At the r2SCAN+U level, Rh2NiK2O6 in No. 12 shows an electron density of states mass of 7.0 m_e, an effective density of conduction states at 300 K of 4.6e+20 per cm³, a distance to the next conduction band of its spin of 0.14 eV, a distance to the conduction bottom of the other spin of 1.97 eV, a hole mass of 3.6 m_e and a hole density of states mass of 4.4 m_e.